diamond cubic Si (Fd-3m), pair made of substitutional gold and lithium in an interstitial position, trigonal C_3v center, charge q = -2 | HSE06 at r2SCAN's lattice | defect bond length d_Li-Au from a single-k-point calculation in the 64-site supercell 2.394 Å